Compound & Symmetry & Method & Remark & Hole mass (harmonic mean over directions) [m_e] \\
\hline
Ba2PbSrO4 & Cmmm & LDA & doubtful & 0.893 \\
AcLaS4 & Cm, no. 8 & vdW-DF-cx & - & 0.704 \\